Simulation summary

According to r2SCAN+rVV10, Ra2SeS (R-3m) has a field gradient Vzz (Ra) of 0.26 ×10²¹ V/m², a field gradient's asymmetry (Ra) of 0.00, a field gradient Vzz (Se) of 0.72 ×10²¹ V/m², a field gradient's asymmetry (Se) of 0.00, a field gradient Vzz (S) of -0.28 ×10²¹ V/m² and a field gradient's asymmetry (S) of 0.00.

At the r²SCAN level, InSn3 (Immm) shows a states at Fermi level with spin-orbit coupling of 0.41 per eV per atom.

According to r2SCAN+rVV10, C12H9BrN2 (P-1) has an electron density of states mass of 4.3 m_e, an effective density of conduction states at 300 K of 2.2e+20 per cm³, a distance to the next conduction band of 0.26 eV, a hole mass of 13 m_e, a hole density of states mass of 14 m_e and an effective density of valence states at 300 K of 1.3e+21 per cm³.

According to r²SCAN, Mn4FeCo10Si5 (R-3m) has a shear modulus of 128 GPa, a Young's modulus of 325 GPa, a Poisson ratio of 0.27, a density of 7.66 g/cm³, a hydrostatic bulk modulus of 236 GPa and a universal anisotropy index of 0.50.

According to r²SCAN, Mg2Pd3Bi2 (R3m) has a plasma frequency of 5.03 eV, a rms Fermi velocity of 7.31 ×10⁵ m/s, a resistivity times mean free path of 14.5 ×10⁻¹⁶ Ω m², a lowest plasma frequency of 4.93 eV, a highest plasma frequency of 5.07 eV and a resistivity times mean free path along best axis of 14.1 ×10⁻¹⁶ Ω m².

According to r2SCAN+rVV10, zirconyl fluoride (ZrOF2) (Pca2_1) has a gap slope with pressure of 14.4 meV/GPa, a calculated gap slope with log volume of -0.65 eV, a calculated least direct gap slope with log volume of -2.33 eV and a hydrostatic bulk modulus of 45.0 GPa.

According to r²SCAN, Ca2MgRh3 (P6_3/mmc) has a bulk modulus of 98 GPa.

According to r²SCAN, V2Co3Ga (Cmmm) (remark: metallic, and in good metals electrons carry most of the heat) has a bulk over shear modulus of 1.80, a longitudinal sound speed of 6.50 km/s, a transverse sound speed of 3.68 km/s, a mean sound speed of 4.09 km/s, a Debye temperature of 532 K and a minimum lattice thermal conductivity of 1.5 W/(m K).

At the HSE level, C6H7ClN2O3 (P21/c) shows a calculated band gap of 3.14 eV.

At the r2SCAN shifted to the HSE06 gap level, NaCr2PaO8 (I-4m2) shows a refractive index at long wavelengths of 2.22, an electronic permittivity of 4.93, a refractive index at 589 nm of 2.39, a birefringence at long wavelengths of 0.041, a birefringence at 589 nm of 0.002 and an onset of direct absorption at 1 per μm of 2.53 eV.

At the r²SCAN level, SrAm2(PO4)2 (R-3m) shows an energy above hull of 26 meV/atom, a cohesive energy of 5.75 eV/atom, a density of 7.53 g/cm³ and a formation energy with spin-orbit coupling of -2.957 eV/atom.

At the r²SCAN level, V4MoRh5 (P4/mmm) shows a states at the Fermi level of 0.82 per eV per atom.

At the r²SCAN level, BaMn2AsP (I4mm) shows an electron mass (in the ab plane) of 0.27 m_e and an electron mass (along c) of 1.0 m_e.

At the r²SCAN level, K2CdBe2S4 (C2/m) shows an energy above hull of 45 meV/atom, a cohesive energy of 3.64 eV/atom and a density of 2.97 g/cm³.

At the r²SCAN level, lanthanum oxyorthosilicate (La2SiO5) (C2/c) shows an electron mass (at 15° from a) of 1.1 m_e, an electron mass (at 15° from the normal to the ab plane) of 1.4 m_e and an electron mass (along b) of 1.5 m_e.

According to r2SCAN with spin–orbit coupling, C14H16N10O8S2 (P-1) has a valence spin splitting of 0.00 meV, a valence spin splitting coefficient α of 0.00 eV Å, a conduction spin splitting of 0.00 meV and a conduction spin splitting coefficient α of 0.00 eV Å.

At the r²SCAN level, SrAgZnGe2 (I-4m2) shows a states at the Fermi level per eV per atom of its element (Sr 4d) of 0.19, a states at the Fermi level per eV per atom of its element (Ag 4d) of 0.065, a states at the Fermi level per eV per atom of its element (Zn 3d) of 0.009, a states at the Fermi level per eV per atom of its element (Ge 4s) of 0.026 and a states at the Fermi level per eV per atom of its element (Ge 4p) of 0.32.

According to r2SCAN+U, Cu2AsO4 (I41/amd) has an electrons per atom (filled shells, Cu 3d) of 9.5, a band centre from the Fermi level (filled shells, Cu 3d) of -3.41 eV, an electrons per atom (filled shells, As 4s) of 0.6, a band centre from the Fermi level (filled shells, As 4s) of -11.26 eV, an electrons per atom (filled shells, As 4p) of 1.2 and a band centre from the Fermi level (filled shells, As 4p) of -7.36 eV.

According to r2SCAN+rVV10, HgBeTe2 (P-4m2) has a distance to the next valence band of 0.00 eV.

At the r²SCAN level, Y2Rh2Sn3 (C2/m) shows a resistivity times mean free path along worst axis of 24.7 ×10⁻¹⁶ Ω m².

According to r²SCAN, Mg4Pd2Sn3 (C2/m) has a bulk modulus of 69 GPa.

According to r2SCAN+rVV10, EuGdAgTe3 (P21/m) has a nearest neighbours (Ag–Te) of 2.83 Å, a nearest neighbours (Gd–Te) of 3.07 Å and a nearest neighbours (Eu–Te) of 3.28 Å.

According to r²SCAN, ScFe10Si2 (Immm) has a calculated band gap of 0.00 eV.

At the r2SCAN+rVV10 level, Al7Te10 (R32) shows a shear modulus of 16.8 GPa, a Young's modulus of 40.7 GPa, a Poisson ratio of 0.21, a density of 4.45 g/cm³, a hydrostatic bulk modulus of 23.3 GPa and a universal anisotropy index of 0.13.